First-principles data

formula & symmetry & case & method & remark & result \\
\hline
CuAlAsCl & R3m & - & vdW-DF-cx & - & hole eff. mass (directional harmonic avg.) 0.363 mₑ \\
In$_2$Ga$_3$AlP$_6$ & Cm & biaxially strained by -0.8% in the (100) plane & DFT (PBEsol) & - & hole eff. mass (directional harmonic avg.) 0.262 mₑ; E(ε) − E(0) 1.475 meV per atom; avg. in-plane stress (+ = tension) -1.293 GPa \\
Sr$_2$HfPbO$_6$ & Pmm2 & - & DFT (PBEsol) & doubtful & hole eff. mass (directional harmonic avg.) 1.287 mₑ \\
Ge3Si5 & Cm & - & DFT (LDA) & - & hole eff. mass (directional harmonic avg.) 0.169 mₑ \\
ordered Hf$_{0.5}$Ti$_{0.5}$O$_2$ & Pmmm & under uniaxial strain of +1.5% in the [010] direction, other dimensions fixed & DFT (PBE) & - & hole eff. mass (directional harmonic avg.) 2.497 mₑ; E(ε) − E(0) 3.151 meV per atom; axial stress under uniaxial loading (tensile positive) 6.041 GPa \\
CrAlO2Cl2 & Pmm2 & - & rev-vdW-DF2 & doubtful & hole eff. mass (directional harmonic avg.) 1.029 mₑ \\
Mg$_2$Zn$_3$S$_4$Se & R3m & - & DFT (PBE) & - & hole eff. mass (directional harmonic avg.) 0.433 mₑ \\
ordered PbS$_{0.5}$Se$_{0.5}$ & - & 2D slab & vdW-DF-cx & doubtful & hole eff. mass (directional harmonic avg.) 0.169 mₑ \\
ZnSiS3 & Cc & +3% uniaxial strain along [001], other dimensions held & DFT (PBE) & doubtful & hole eff. mass (directional harmonic avg.) 1.565 mₑ \\
indium monoselenide (InSe) & - & 2D slab, +2% uniaxial strain along the shortest lattice vector & rSCAN & - & hole eff. mass (directional harmonic avg.) 0.641 mₑ \\
InBPSb & R3m & - & DFT (PBE) & - & hole eff. mass (directional harmonic avg.) 0.129 mₑ; G$_H$ 44.37 GPa; isotropic Young's modulus in the Voigt–Reuss–Hill (VRH) scheme 109.6 GPa; elastic stiffness constant C$_{11}$ 130.8 GPa; elastic stiffness constant C$_{12}$ 35.24 GPa \\
SnSiSe4 & C2 & - & DFT (PBEsol) & - & hole eff. mass (directional harmonic avg.) 0.933 mₑ \\
HfSiC$_2$ & P3m1 & - & DFT (PBE) & - & hole eff. mass (directional harmonic avg.) 0.862 mₑ; G$_H$ 47.19 GPa; isotropic Young's modulus in the Voigt–Reuss–Hill (VRH) scheme 129.3 GPa; elastic stiffness constant C$_{11}$ 285.7 GPa; elastic stiffness constant C$_{12}$ 94.81 GPa \\
ordered Mg$_{0.5}$Cd$_{0.5}$S$_{0.25}$Se$_{0.25}$Te$_{0.5}$ & Pmm2 & +1% biaxial strain in the (001) plane & DFT (PBE) & - & hole eff. mass (directional harmonic avg.) 0.316 mₑ; E(ε) − E(0) 0.696 meV per atom; avg. in-plane stress (+ = tension) 0.406 GPa \\
YScInN$_3$ & I4mm & biaxially strained by -1% in the (100) plane & DFT (PBEsol) & - & hole eff. mass (directional harmonic avg.) 0.389 mₑ; E(ε) − E(0) 3.067 meV per atom; avg. in-plane stress (+ = tension) -3.888 GPa \\
TaNbSb2O10 & Pm & - & DFT (PBEsol) & - & hole eff. mass (directional harmonic avg.) 1.906 mₑ \\
WMo$_3$Se$_5$Te$_3$ & P3m1 & - & DFT (LDA) & - & hole eff. mass (directional harmonic avg.) 1.183 mₑ \\
rubidium hydroxide (RbOH) & Cmcm & [010], [001] shear strain component = +4.5% & optB86b-vdW & - & hole eff. mass (directional harmonic avg.) 1.928 mₑ \\
ordered W$_{0.5}$Mo$_{0.5}$S$_2$ & - & 2D slab, +1.5% in-plane biaxial strain & DFT (PBEsol) & - & hole eff. mass (directional harmonic avg.) 2.569 mₑ; E(ε) − E(0) 6.541 meV per atom; average in-plane stress (tensile positive) 2.537 N/m \\
ordered Sn$_{0.2}$Si$_{0.3}$Ge$_{0.5}$ & I$\bar{4}$m2 & - & MS2 & - & hole eff. mass (directional harmonic avg.) 0.119 mₑ \\
Pb$_2$HfZrO$_6$ & P4mm & biaxially strained by +2% in the (100) plane & DFT (LDA) & doubtful & hole eff. mass (directional harmonic avg.) 0.590 mₑ \\
ordered TlCl$_{0.5}$I$_{0.5}$ & Amm2 & - & WC & - & hole eff. mass (directional harmonic avg.) 0.349 mₑ \\
GaAl2As3 & Imm2 & -3.6% uniaxial strain along [100] & DFT (LDA) & - & hole eff. mass (directional harmonic avg.) 0.187 mₑ; E(ε) − E(0) 10.93 meV per atom; axial stress under uniaxial loading (tensile positive) -4.405 GPa \\
SnO2 & P3221 & - & LDA+U & doubtful & hole eff. mass (directional harmonic avg.) 7.620 mₑ \\